{"formula": "LaScNi4", "sg": "F-43m", "xc": "HSEsol", "density of states within about 0.4 eV of the Fermi level [states/eV per atom]": 0.369}
{"formula": "tetragonal NiPt2CoFe6", "sg": "P4mm, No. 99", "case": "Cu dopant on a Fe site (CuFe) (next to 4 Fe and 8 Pt), 8.33% Cu-doped", "xc": "r2SCAN", "density of states within about 0.4 eV of the Fermi level [states/eV per atom]": 0.570, "spin polarisation near the Fermi level [%]": -54.24, "net spin moment of the cell [μB]": 38.37, "largest spin moment on one atom [μB]": 3.380}